Crystal	Symmetry	System	Functional	Remark	Formation energy [eV]
SnGeSSe3	P3m1	neutral Ge self-interstitial, 24-atom cell, from the pure elements	revPBE+D3(BJ)	doubtful: it includes the strain energy of another functional's geometry	-0.37